* sodium tetrachlorobismuthate, two-dimensional structure, strained +4% along both in-plane axes: LDA electron affinity 5.14 eV
* Bi<sub>2</sub>GeSTe<sub>3</sub>, two-dimensional structure, uniaxially strained in-plane by +4.5%, normal to a shortest lattice vector: LAK (remark: doubtful) electron affinity 5.05 eV
* CaSn3O4, sheet, +3% biaxial strain in its plane: HSE06@PBE (remark: doubtful) electron affinity 2.78 eV
* ClTeTl, two-dimensional structure: PBE+D3(BJ) electron affinity 5.43 eV